DFT results

Within HSE06, SrFeO2 [No. 63] is found to have a total magnetic moment per atom of 1.00 μB per atom.
V2CrAl [No. 131] was studied in LDA, where its electronic DOS in a window of about ±0.4 eV centered on the Fermi energy equals 1.283 states/eV per atom.
Within WC, TiNbIr2SiGe [No. 156] (m/n superlattice, m = 1, n = 1) (remark: doubtful: the cells may differ in a second way, such as a distortion that only some of them made, so their differences needn't come from the stated change) is found to have an electronic DOS in a window of about ±0.4 eV centered on the Fermi energy of 0.472 states/eV per atom.
InNbO4 [No. 18] was studied in HSE06, where its calculated band gap E_g equals 3.82 eV.
Ga2Al2P3Sb [No. 156] was studied in r²SCAN, where its formation energy from the elements equals -0.48 eV atom⁻¹.
Ag2AlGaO4 [No. 166] (m/n superlattice, m = 1, n = 1) was studied in PBEsol, where its relative permittivity ε_r (electronic contribution, averaged over directions) equals 6.180 and its zero-frequency electronic refractive index (directional average) equals 2.486.
Within SevenNet-l3i5 (machine-learned potential), CrFeNi8 [No. 83] (m/n superlattice, m = 1, n = 1) is found to have a bulk modulus B of 198 GPa.
Within r²SCAN, InAu2Sb [No. 38] is found to have an electronic DOS in a window of about ±0.4 eV centered on the Fermi energy of 0.367 states/eV per atom.
CaMgGeSiN4 [No. 1] (m/n superlattice, m = 2, n = 2) was studied in HSE06+BSE, where its 589 nm refractive index with excitonic contributions included equals 2.328.
Within PBEsol, Au3InBiSb [No. 65] (m/n superlattice, m = 1, n = 1) is found to have a formation energy from the elements of -0.05 eV atom⁻¹.
Sc2AlGaN4 [No. 6] (m/n superlattice, m = 2, n = 2) was studied in r2SCANh, where its median energy of optical transitions equals 7.402 eV.
A two-dimensional crystal of FeCl2 (bilayer, 0° twist, Cl atop Cl) was studied in rev-vdW-DF2, where its electronic DOS in a window of about ±0.2 eV centered on the Fermi energy equals 0.800 states/eV per atom, its spin polarization near the Fermi level equals -100 %, its maximum atom-resolved spin moment equals 3.498 μB and its bilayer E_bind per unit area equals 0.162 J/m2.
Mg2TaPt3 [P4/mmm] was studied in HSE06, where its calculated band gap E_g equals 0.00 eV.
TiMoS2Se2 [No. 156] was studied in HSE06 (remark: doubtful: it includes the strain energy of another functional's geometry), where its formation energy from the elements equals -1.02 eV atom⁻¹.
Within r²SCAN, BaSrMgZnN [No. 25] (m/n superlattice, m = 2, n = 2) is found to have a mean atomic volume of 25.8 Å3/atom.
Cu4SnGeS2Te4 [Pmm2] (1 + 1 superlattice) was studied in PET-OMat-S (machine-learned potential), where its formation energy from the elements equals -0.17 eV atom⁻¹.